* orthorhombic MgHg₂ZnSe₄ in Aem2, no. 39: MACE-MPA-0 (machine-learned potential) volume per atom 28.0 Å3/atom
* rhombohedral Zn₃Hg₄STe₆ in R3m, no. 160: Stillinger-Weber (force field) volume per atom 29.8 Å3/atom
* orthorhombic CaPdSn₂ in Cmcm, no. 63, under an applied pressure of 6 GPa: r2SCAN-L near-Fermi-level density of states (DOS, window half-width ≈ 0.2 eV) 0.328 states/eV per atom
* SrNiSO6 in P312: PBEsol (remark: doubtful) mean high-frequency relative permittivity 6.574, n_avg (long-wavelength limit, mean over directions) 2.564
* trigonal Fe₇Co₂ in P3̄m1, no. 164, +0.5% (0001) biaxial strain: PBEsol lattice constant a 3.983 Å, cell length c 7.255 Å, mass density 8.478 g cm⁻³, average nearest-neighbor distance 2.409 Å, smallest first-neighbour distance of cobalt 2.405 Å, distance from Co to its farthest first-shell neighbor 2.437 Å
* tetragonal BeAg₂GeO₄ in I4̄, no. 82: SevenNet-0 (machine-learned potential) volume per atom 12.2 Å3/atom
* cubic Cs₆TaNbSe₈ in P4̄3m, no. 215, fixed Cs₆TaNbPo₈ cell: HSE06 threshold energy for strong absorption (10 per micrometer) 3.111 eV, R(589 nm) 11.59 %, refractive index at 589 nm 2.032, Im(ñ) at 589 nm 0.000, refractive index at 193 nm 1.565, Im(ñ) at 193 nm 0.682
* Ge7STe6 in R-3m: PET-OMAD-S (machine-learned potential) volume per atom 24.6 Å3/atom
* cubic Zn₇Al in Fm3̄m, no. 225: HISS computed energy band gap 0.00 eV
* rhombohedral RbErS₂ in R3̄m, no. 166, under an applied pressure of 4 GPa: PBEsol net magnetization 0.75 μB per atom
* monoclinic hexasodium disilicate in P2/c, no. 13: GW (G0W0@r2SCAN) computed energy band gap 6.11 eV
* tetragonal UFe₄Si₄ in I4/m, no. 87, +2.4% (001) biaxial strain: PBEsol+SOC (remark: not the ground state) net magnetization 0.21 μB per atom
* tetragonal UPt₂P₂ in P4/nmm, no. 129: r2SCAN enthalpy of formation -0.80 eV atom⁻¹
* trigonal In₆P₂AsSb₃ in P3m1, no. 156: SevenNet-l3i5 (machine-learned potential) polycrystalline shear modulus in the Voigt-Reuss-Hill approximation 17.20 GPa, Young's modulus E in the Hill approximation 45.50 GPa, elastic stiffness coefficient c11 66.52 GPa, elastic stiffness coefficient c12 32.26 GPa, elastic stiffness coefficient c13 28.55 GPa, elastic stiffness coefficient c33 73.57 GPa
* VFe2Pt2 in C2/m, +2% uniaxial strain along [010]: PBEsol+DMFT largest long-lived d-shell local moment in the paramagnetic state 1.742 μ_B, largest instantaneous d-shell magnetic moment 2.373 μ_B, quasiparticle mass enhancement 1/Z 3.030
* tetragonal Ti₄Mn₃Fe in I4/mmm, no. 139, uniaxial strain ε = +1.6% along [001]: MS-B86bl near-Fermi-level density of states (DOS, window half-width ≈ 0.4 eV) 1.122 states/eV per atom